a mean-field microkinetic model on RPBE//rev-vdW-DF2 (worse than guessing on published processes) gives thermal ALD of Ni2Si on Ni-terminated δ-Ni2Si(100) (axes b < a < c) from NiCl2, then SiH4, then H2 (doses: 10 Pa for 2 s then 100 Pa for 10 s then 100 Pa for 10 s, with 5 s purges) (remark: this model missed its lab check; growth from the precursor alone may be false; some by-products' volatility is assumed; saturation is unsure, as dense layers rebuild the surface; self-limited growth, off the film's composition; the amount may depend on the film's assumed reach) a net Ni deposition per ALD cycle at 100 °C of 22 atoms/nm², a net Si deposition per ALD cycle at 100 °C of 43 atoms/nm², a net Ni deposition per ALD cycle at 200 °C of 25 atoms/nm², a net Si deposition per ALD cycle at 200 °C of 50 atoms/nm², a net Ni deposition per ALD cycle at 300 °C of 29 atoms/nm² and a net Si deposition per ALD cycle at 300 °C of 58 atoms/nm².
a mean-field microkinetic model on optB88-vdW//rev-vdW-DF2 (worse than guessing on published processes) predicts that the Ni(acac)2/SiH3CH3 thermal ALD process for NiSi on NiSi(111) with mixed Ni/Si termination (doses: 10 Pa for 2 s then 100 Pa for 10 s, with 5 s purges, acac: acetylacetonate) (remark: this model missed its lab check; growth from the precursor alone may be false; the model has no sink for the precursor's carbon, so any that stays limits growth; saturation is unsure, as dense layers rebuild the surface; no growth of NiSi, with solid C favoured; that may be false, as this functional puts deposition too far uphill; not yet steady) has a net Ni deposition per ALD cycle at 300 °C of 0.0088 atoms/nm², a net Si deposition per ALD cycle at 300 °C of 0.010 atoms/nm², a net Ni deposition per ALD cycle at 400 °C of 0.00 atoms/nm² and a net Si deposition per ALD cycle at 400 °C of 0.0069 atoms/nm².
a mean-field microkinetic model on RPBE//rev-vdW-DF2 (worse than guessing on published processes) gives thermal ALD of NiSi2 on Si-terminated NiSi2(111) from Ni(acac)2, then SiHCl3, then H2 (doses: 10 Pa for 2 s then 100 Pa for 10 s then 100 Pa for 10 s, with 5 s purges, acac: acetylacetonate) (remark: this model missed its lab check; the model has no sink for the precursor's carbon, so any that stays limits growth; some by-products' volatility is assumed; saturation is unsure, as dense layers rebuild the surface; no growth of NiSi2; that may be false, as this functional puts deposition too far uphill) a net Ni deposition per ALD cycle at 100 °C of 0.00 atoms/nm², a net Si deposition per ALD cycle at 100 °C of 0.00 atoms/nm², a net Ni deposition per ALD cycle at 200 °C of 0.00 atoms/nm², a net Si deposition per ALD cycle at 200 °C of 0.00 atoms/nm², a net Ni deposition per ALD cycle at 300 °C of 0.00 atoms/nm² and a net Si deposition per ALD cycle at 300 °C of 0.00 atoms/nm².